a 4-atom Mn cluster on bare β-Mo2N(001), lowest heaped or upright form
functional: PBEsol
remark: its magnetic state differs between methods
shortest Mn-Mn distance in the cluster: 2.21 Å
nearest-neighbor distance to a surface N atom: 1.90 Å
qB(cluster): 0.53 e
net spin magnetisation of the cluster by Hirshfeld partitioning: 4.6 μ_B
metal–support adhesion energy of the whole cluster, with the free cluster held in its adsorbed shape (positive if bound): 8.50 eV

a 3-atom Mn cluster on bare MgO(100), lowest flat-lying form
functional: r²SCAN+rVV10
shortest Mn-Mn distance in the cluster: 2.69 Å
nearest-neighbor distance to a surface O atom: 2.12 Å
qB(cluster): -0.02 e
net spin magnetisation of the cluster by Hirshfeld partitioning: 14.5 μ_B
metal–support adhesion energy of the whole cluster, with the free cluster held in its adsorbed shape (positive if bound): 2.73 eV